First-principles data

## amorphous In-Zn oxide (In:Zn = 1:1), O atom (bonded to 2 In and 1 Zn at 1.85 to 2.08 Å), defect-free, quenched sample 5
r2SCAN results
remark: such values missed their lab check; a learned potential made the glass
¹⁷O quadrupolar coupling constant C_Q: 3.45 MHz
quadrupolar asymmetry: 0.75

## amorphous phase of In-Ga-Zn-O with 1:1:4 cation stoichiometry, O atom (bonded to 1 Ga and 2 Zn at 1.83 to 1.96 Å) (the lower in coupling of 2 such), defect-free, quenched sample 5
r2SCAN results
remark: such values missed their lab check; a learned potential made the glass
¹⁷O quadrupolar coupling constant C_Q: 4.74 MHz
quadrupolar asymmetry: 0.21

## amorphous gallium zinc oxide with an atomic Ga:Zn ratio of 1:2, O atom (bonded to 4 Zn at 1.92 to 1.99 Å), defect-free, quenched sample 7
r2SCAN results
remark: such values missed their lab check; a learned potential made the glass
¹⁷O quadrupolar coupling constant C_Q: 1.70 MHz
quadrupolar asymmetry: 0.42

## amorphous In-Ga-Zn oxide (In:Ga:Zn = 1:3:6), O atom (neighbours Zn at 1.87 Å (which has 4 O), Zn at 1.90 Å (4 O), Zn at 1.93 Å (4 O); 2.41 Å from the defect) at an O vacancy holding one H (charge +1; as H on metal; the missing O was bonded to 1 Ga and 3 Zn; nearest metals Zn at 1.7 Å, Zn at 2.1 Å, Ga at 2.7 Å, Zn at 2.7 Å and Ga at 3.5 Å)
HSE06 on r2SCAN geometries results
remark: such values missed their lab check; a learned potential made the glass
¹⁷O quadrupolar coupling constant C_Q: 2.74 MHz
quadrupolar asymmetry: 0.30

## amorphous phase of In-Ga-Zn-O with 10:1:1 cation stoichiometry, O atom (bonded to 3 In; to 4 In without the defect; 3.04 Å from the defect) at an O vacancy holding one H (charge +1; as H on metal; the missing O was bonded to 3 In and 1 Ga; nearest metals Ga at 1.9 Å, In at 2.3 Å, In at 2.5 Å, In at 2.8 Å and In at 3.5 Å)
HSE06 on r2SCAN geometries results
remark: such values missed their lab check; a learned potential made the glass
¹⁷O quadrupolar coupling constant C_Q: 3.67 MHz

## amorphous Ga-Zn oxide (Ga:Zn = 2:1), O atom (bonded to 2 Ga and 1 Zn at 1.81 to 1.96 Å), defect-free, quenched sample 3
r2SCAN results
remark: such values missed their lab check; a learned potential made the glass
¹⁷O quadrupolar coupling constant C_Q: 4.87 MHz
quadrupolar asymmetry: 0.36

## amorphous gallium zinc oxide with an atomic Ga:Zn ratio of 5:1, O atom (bonded to 2 Ga and 1 Zn at 1.86 to 2.02 Å), defect-free, quenched sample 5
HSE06 on r2SCAN geometries results
remark: such values missed their lab check; a learned potential made the glass; the sign means little, as η is near 1
¹⁷O quadrupolar coupling constant C_Q: -4.46 MHz

## amorphous phase of In-Ga-Zn-O with 4:1:1 cation stoichiometry, O atom (bonded to 2 In, 1 Ga and 1 Zn at 1.84 to 2.19 Å), defect-free, quenched sample 5
r2SCAN results
remark: such values missed their lab check; a learned potential made the glass; the sign means little, as η is near 1
¹⁷O quadrupolar coupling constant C_Q: -2.46 MHz
quadrupolar asymmetry: 0.95

## amorphous In-Zn oxide (In:Zn = 1:5), O atom (bonded to 2 In and 1 Zn; 3.83 Å from the defect) at interstitial H (charge -1; as H on metal; nearest metals In at 1.8 Å, Zn at 2.7 Å, In at 2.8 Å, Zn at 2.9 Å and Zn at 2.9 Å)
HSE06 on r2SCAN geometries results
remark: such values missed their lab check; a learned potential made the glass; usually not the lowest form at this charge; includes a lasting rearrangement of the glass
¹⁷O quadrupolar coupling constant C_Q: 4.92 MHz

## amorphous phase of In-Ga-Zn-O with 3:1:1 cation stoichiometry, O atom (bonded to 4 In; 2.99 Å from the defect) at an O vacancy (charge +2; the missing O was bonded to 3 In; nearest metals In at 2.4 Å, In at 2.5 Å, In at 3.0 Å, Zn at 3.1 Å and In at 3.2 Å)
LAK on r2SCAN geometries results
remark: such values missed their lab check; a learned potential made the glass
¹⁷O quadrupolar coupling constant C_Q: -3.08 MHz

## amorphous In-Ga-Zn oxide (In:Ga:Zn = 2:3:1), O atom (bonded to 1 In and 2 Ga; 3.21 Å from the defect) at an O vacancy with one H 2.6 Å away (charge -1; as H on metal; the missing O was bonded to 3 In; the metals nearest to the vacant site are In at 1.5 Å, In at 2.0 Å, In at 2.3 Å, Ga at 3.1 Å and Zn at 3.2 Å)
LAK on r2SCAN geometries results
remark: such values missed their lab check; a learned potential made the glass; metals trap two of the electrons, and in HSE06 such forms are almost never as stable as charge +1
¹⁷O quadrupolar coupling constant C_Q: 5.56 MHz

## amorphous gallium zinc oxide with an atomic Ga:Zn ratio of 1:1, O atom (bonded to 2 Ga and 1 Zn; 2.41 Å from the defect) at interstitial H (charge -1; as a hydroxyl; nearest metals Zn at 2.4 Å, Zn at 2.5 Å, Ga at 2.6 Å, Ga at 2.8 Å and Zn at 3.0 Å)
r2SCAN results
remark: such values missed their lab check; a learned potential made the glass; metals trap two of the electrons; includes a lasting rearrangement of the glass
¹⁷O quadrupolar coupling constant C_Q: 4.96 MHz
quadrupolar asymmetry: 0.40

## InGaZnO4 quenched into the amorphous state at 3 K ps⁻¹, O atom (bonded to 1 In and 2 Ga; 2.60 Å from the defect) at an O vacancy with one H 2.3 Å away (charge -1; as H on metal; the missing O was bonded to 2 In and 1 Ga; the metals nearest to the vacant site are Ga at 1.4 Å, In at 1.8 Å, In at 2.2 Å, Ga at 3.3 Å and Zn at 3.5 Å)
LAK on r2SCAN geometries results
remark: such values missed their lab check; a learned potential made the glass; metals trap two of the electrons, and in HSE06 such forms are almost never as stable as charge +1
¹⁷O quadrupolar coupling constant C_Q: 4.18 MHz

## amorphous phase of In-Ga-Zn-O with 1:2:1 cation stoichiometry, O atom (bonded to 2 Ga and 1 Zn; 2.63 Å from the defect) at interstitial H (charge -1; as H on metal; nearest metals Ga at 1.6 Å, Ga at 2.7 Å, Zn at 2.7 Å, Zn at 3.0 Å and Zn at 3.3 Å)
LAK on r2SCAN geometries results
remark: such values missed their lab check; a learned potential made the glass; usually not the lowest form at this charge
¹⁷O quadrupolar coupling constant C_Q: 5.23 MHz

## amorphous In-Ga oxide (In:Ga = 3:1), O atom (bonded to 4 In; 3.31 Å from the defect) at an O vacancy (charge 0; the missing O was bonded to 4 In; nearest metals In at 1.5 Å, In at 2.2 Å, In at 2.2 Å, In at 2.5 Å and In at 3.7 Å)
HSE06 on r2SCAN geometries results
remark: such values missed their lab check; a learned potential made the glass
¹⁷O quadrupolar coupling constant C_Q: -3.40 MHz

## amorphous phase of In-Ga-Zn-O with 2:1:3 cation stoichiometry, O atom (bonded to 2 In, 1 Ga and 1 Zn; 3.06 Å from the defect) at interstitial H (charge -1; as H on metal; nearest metals In at 1.9 Å, In at 2.0 Å, In at 3.0 Å, Zn at 3.5 Å and Zn at 3.6 Å)
HSE06 on r2SCAN geometries results
remark: such values missed their lab check; a learned potential made the glass; usually not the lowest form at this charge; includes a lasting rearrangement of the glass
¹⁷O quadrupolar coupling constant C_Q: -2.67 MHz

## amorphous indium gallium oxide with an atomic In:Ga ratio of 2:1, O atom (bonded to 3 In and 1 Ga at 2.10 to 2.36 Å), defect-free, quenched sample 4
r2SCAN results
remark: such values missed their lab check; a learned potential made the glass
¹⁷O quadrupolar coupling constant C_Q: 2.92 MHz
quadrupolar asymmetry: 0.67

## amorphous In-Zn oxide (In:Zn = 5:1), O atom (bonded to 4 In; 3.34 Å from the defect) at interstitial H (charge -1; as a hydroxyl; nearest metals Zn at 2.5 Å, In at 2.7 Å, In at 2.9 Å, In at 2.9 Å and In at 3.1 Å)
r2SCAN results
remark: such values missed their lab check; a learned potential made the glass; it may ionize in a larger cell; metals trap two of the electrons, and in HSE06 such forms are almost never as stable as charge +1; includes a lasting rearrangement of the glass
¹⁷O quadrupolar coupling constant C_Q: 1.68 MHz
quadrupolar asymmetry: 0.74

## amorphous phase of In-Ga-Zn-O with 2:1:1 cation stoichiometry, O atom (bonded to 3 In and 1 Ga; 3.71 Å from the defect) at interstitial H (charge -1; as H on metal; nearest metals In at 1.8 Å, Ga at 1.9 Å, Ga at 2.7 Å, Ga at 3.2 Å and In at 3.2 Å)
r2SCAN results
remark: such values missed their lab check; a learned potential made the glass; the structure isn't a minimum in HSE06; usually not the lowest form at this charge; includes a lasting rearrangement of the glass
¹⁷O quadrupolar coupling constant C_Q: 1.69 MHz
quadrupolar asymmetry: 0.23

## amorphous indium zinc oxide with an atomic In:Zn ratio of 1:3, O atom (neighbours Zn at 1.94 Å (which has 4 O), Zn at 2.00 Å (3 O), Zn at 2.00 Å (4 O), Zn at 2.13 Å (4 O); 2.59 Å from the defect) at an O vacancy (charge 0; the missing O was bonded to 4 Zn; nearest metals Zn at 1.6 Å, Zn at 1.8 Å, Zn at 1.9 Å, Zn at 2.1 Å and Zn at 3.5 Å)
LAK on r2SCAN geometries results
remark: such values missed their lab check; a learned potential made the glass
¹⁷O quadrupolar coupling constant C_Q: -1.93 MHz
quadrupolar asymmetry: 0.27

## amorphous In-Ga-Zn oxide (In:Ga:Zn = 2:1:2), O atom (bonded to 3 In and 1 Zn; 3.40 Å from the defect) at an O vacancy with one H 2.1 Å away (charge -1; as H on metal; the missing O was bonded to 3 In and 1 Zn; the metals nearest to the vacant site are Zn at 1.7 Å, In at 1.7 Å, In at 2.1 Å, In at 2.6 Å and Zn at 3.6 Å)
LAK on r2SCAN geometries results
remark: such values missed their lab check; a learned potential made the glass; it may ionize in a larger cell; metals trap two of the electrons, and in HSE06 such forms are almost never as stable as charge +1
¹⁷O quadrupolar coupling constant C_Q: -2.90 MHz

## amorphous In-Zn oxide (In:Zn = 1:2), O atom (bonded to 1 In and 3 Zn at 1.96 to 2.13 Å), defect-free, quenched sample 7
HSE06 on r2SCAN geometries results
remark: such values missed their lab check; a learned potential made the glass
¹⁷O quadrupolar coupling constant C_Q: 4.84 MHz

## amorphous In-Ga oxide (In:Ga = 1:1), O atom (bonded to 1 In and 2 Ga at 1.84 to 2.19 Å), defect-free, quenched sample 8
HSE06 on r2SCAN geometries results
remark: such values missed their lab check; a learned potential made the glass
¹⁷O quadrupolar coupling constant C_Q: 3.62 MHz

## amorphous phase of In-Ga-Zn-O with 3:1:2 cation stoichiometry, O atom (bonded to 3 In and 1 Zn; 3.47 Å from the defect) at interstitial H (charge -1; as a hydroxyl; nearest metals Zn at 2.6 Å, In at 2.8 Å, Ga at 2.8 Å, In at 2.8 Å and Zn at 2.9 Å)
r2SCAN results
remark: such values missed their lab check; a learned potential made the glass; it may ionize in a larger cell; metals trap two of the electrons, and in HSE06 such forms are almost never as stable as charge +1
¹⁷O quadrupolar coupling constant C_Q: 3.99 MHz
quadrupolar asymmetry: 0.14